1. ScMgNi5 [No. 160]: DFT-r2SCAN density 6.73 g/cm³, energy above competing phases 39 meV/atom, cohesive energy 4.43 eV/atom, states at Fermi level 0.74 per eV per atom
2. BiAl3Te6 [No. 1]: r2SCAN+rVV10 energy of formation -0.44 eV per atom
3. MgMo2O4 [No. 227]: DFT-HSE06 calculated band gap 2.59 eV
4. MgFe2Ir4Al [No. 99]: DFT-r2SCAN net moment 0.00 μB per atom
5. Pa2CrSi2 [No. 63]: DFT-r2SCAN net moment 0.00 μB per atom
6. Ti6CuGa [No. 123]: DFT-r2SCAN energy of formation -0.14 eV per atom
7. TiRu2P3 [No. 62], spin-unpolarized: r2SCAN+rVV10 density 6.64 g/cm³, cohesive energy 5.66 eV/atom, states at Fermi level 0.296 per eV per atom
8. GeMoO4 [No. 13]: DFT-r2SCAN shear modulus 140 GPa, Young's modulus 353 GPa
9. TiNb4Te8 (0001) surface [No. 194]: DFT-r2SCAN surface energy 0.48 J/m²
10. CaNi4Ga2 [No. 136]: DFT-r2SCAN net moment 0.00 μB per atom
11. ZrNbWN5 [No. 14]: DFT-r2SCAN energy of formation -1.02 eV per atom
12. BaSiBi [No. 12]: DFT-r2SCAN volume 34.1 Å³ per atom
13. In4AlN5 [Pna21]: DFT-r2SCAN density 6.43 g/cm³, energy above competing phases 14 meV/atom, cohesive energy 4.10 eV/atom
14. ScMn3P3 [No. 11]: r2SCAN+rVV10 volume 16.0 Å³ per atom
15. Ti2SnO5 [P21/m]: r2SCAN+rVV10 net moment 0.00 μB per atom
16. NiZnAsBr [R-3m]: r2SCAN+rVV10 density 5.98 g/cm³, energy above competing phases 77 meV/atom, cohesive energy 3.26 eV/atom, states at Fermi level 0.26 per eV per atom
17. La3Ag3Al2 [No. 63]: DFT-r2SCAN net moment 0.00 μB per atom
18. WRe3N [No. 186]: DFT-r2SCAN volume 12.9 Å³ per atom
19. Mg7Ga4 [No. 187]: DFT-r2SCAN energy given off on taking up N2 4.27 eV per molecule, mass that the first step takes up as N2 6.2 %
20. CuSiO [No. 5], spin-unpolarized: DFT-r2SCAN energy of formation -1.47 eV per atom
21. FeGaGe2 [No. 136]: DFT-r2SCAN largest atomic moment 1.94 μB, magnetisation 0.33 T, size of the spin polarisation at Fermi level 40 %, lead of parallel spins over the best other order 56 meV per magnetic atom
22. TaCo6Ni [No. 123]: DFT-r2SCAN bulk modulus 227 GPa
23. Mg2MnSnO6 [No. 148]: r2SCAN+U+rVV10 largest atomic moment 2.64 μB, magnetisation 0.00 T, lead of parallel spins over the best other order -1 meV per magnetic atom
24. Mg2Sn3O8 [No. 186]: an optimally tuned hybrid (PBE-based) tuned share of exact exchange at short range 26.7 %, spread of the Wannier function that it's tuned on 0.92 Å²